DFT (r2SCAN) predicts that orthorhombic V4Mn3Co in Pmmm, orthorhombic has a relative change in magnetic moment per unit volumetric strain, (dM/M)/(dV/V) of 2.96 and a bulk modulus B of 91.7 GPa.
DFT (r2SCAN) predicts that W2FeB2 in P4/mbm has a relative change in magnetic moment per unit volumetric strain, (dM/M)/(dV/V) of 1.36 and a bulk modulus B of 316 GPa.
DFT (r2SCAN) predicts that rhombohedral Mg2Co3Ga in R-3m, rhombohedral has a relative change in magnetic moment per unit volumetric strain, (dM/M)/(dV/V) of 0.66 and a bulk modulus B of 116 GPa.
DFT (r2SCAN) predicts that triclinic BaAg2CuV2O8 in P-1, triclinic has a relative change in magnetic moment per unit volumetric strain, (dM/M)/(dV/V) of 0.14 and a bulk modulus B of 69.0 GPa.
DFT (r2SCAN) gives orthorhombic Y3Ru8B6 in Fmmm, orthorhombic a relative change in magnetic moment per unit volumetric strain, (dM/M)/(dV/V) of 13.5 and a bulk modulus B of 206 GPa.
DFT (r2SCAN) gives tetragonal NiRhIr2 in I-4m2, tetragonal a relative change in magnetic moment per unit volumetric strain, (dM/M)/(dV/V) of 5.10 and a bulk modulus B of 302 GPa.
DFT (r2SCAN) predicts that cubic Co24Ni5 in I-43m, cubic has a relative change in magnetic moment per unit volumetric strain, (dM/M)/(dV/V) of 0.63 and a bulk modulus B of 208 GPa.
DFT (r2SCAN) predicts that cubic MnRhZnGa in F-43m, cubic has a relative change in magnetic moment per unit volumetric strain, (dM/M)/(dV/V) of 0.56 and a bulk modulus B of 149 GPa.
DFT (r2SCAN) predicts that orthorhombic CoRu in Pmma, orthorhombic has a relative change in magnetic moment per unit volumetric strain, (dM/M)/(dV/V) of 2.53 and a bulk modulus B of 249 GPa.
DFT (r2SCAN) gives SrFe2PN in Cmcm a relative change in magnetic moment per unit volumetric strain, (dM/M)/(dV/V) of 0.77 and a bulk modulus B of 107 GPa.
DFT (r2SCAN) gives Ti3Co2Au in P4/mmm a relative change in magnetic moment per unit volumetric strain, (dM/M)/(dV/V) of 1.67 and a bulk modulus B of 153 GPa.
DFT (r2SCAN) gives cubic MgRu2Sn in Fm-3m, cubic a relative change in magnetic moment per unit volumetric strain, (dM/M)/(dV/V) of 3.12 and a bulk modulus B of 173 GPa.